Computed values

compound, space group, system, functional, remark, result
Zn2AsI, R3m, -, vdW-DF-C09, -, reciprocal of the direction-averaged inverse hole effective mass 0.144 m₀; G_Hill 14.44 GPa; aggregate Young's modulus Y (VRH) 38.81 GPa; c11 92.04 GPa; c12 42.52 GPa
Pb2HfSnO6, P4mm, -, RPBE, -, reciprocal of the direction-averaged inverse hole effective mass 0.972 m₀
rock-salt CaS, Fm-3m, "+1.5% biaxial strain in the (001) plane, other dimensions held", optB88-vdW, -, reciprocal of the direction-averaged inverse hole effective mass 0.512 m₀; energy relative to the unstrained structure 4.560 meV/atom; direction-averaged in-plane stress σ_ip (positive for tension) 2.192 GPa
niningerite (MgS), -, ε_biax = +0.75% in the (111) plane, PBE, -, reciprocal of the direction-averaged inverse hole effective mass 0.499 m₀
Mo3WS3Te5, Cm, under +2.4% shear between [010] and [001], rVV10, -, reciprocal of the direction-averaged inverse hole effective mass 1.914 m₀; energy relative to the unstrained structure 2.277 meV/atom; τ_shear 1.286 GPa
RbCdF3, Pm-3m, "-2.25% biaxial strain in the (110) plane, other dimensions held", RPBE, doubtful, reciprocal of the direction-averaged inverse hole effective mass 1.018 m₀
NaLiI6O16, P-4, +0.8% biaxial strain in the (100) plane, r2SCAN+D3(BJ)-ATM, doubtful, reciprocal of the direction-averaged inverse hole effective mass 2.787 m₀
BaCaTi2O6 (barium calcium titanium oxide), P4/mmm, -, r2SCAN, doubtful, reciprocal of the direction-averaged inverse hole effective mass 1.218 m₀